MACE-MPA-0 (machine-learned potential) predicts that hexagonal Zn₃Ir₂Ti₃ in P-62m, hexagonal has a bulk modulus of 114 GPa.

MACE-MPA-0 (machine-learned potential) predicts that hexagonal Ni₆MgAs₃P in P-6m2, hexagonal has a bulk modulus of 138 GPa.

DFT (LDA) predicts that trigonal FeMgRbCsH₆ in P3m1, trigonal has a bulk modulus of 25 GPa.

SevenNet-l3i5 (machine-learned potential) gives triclinic Ru₄YAs₂P₁₀ in P1, triclinic a bulk modulus of 158 GPa.

EAM (force field) gives monoclinic Cu₂NiCo₃ in Pm, monoclinic a bulk modulus of 162 GPa.

SevenNet-l3i5 (machine-learned potential) gives rhombohedral RhKTe₂ in R3m, rhombohedral a bulk modulus of 40 GPa.

PET-OMAD-S+D3(BJ) (machine-learned potential) gives In3Ga4P7 in R3m a bulk modulus of 76 GPa.

DFT (PBEsol) gives tetragonal Ni₂PdCo₃ in P4/mmm, tetragonal a bulk modulus of 227 GPa.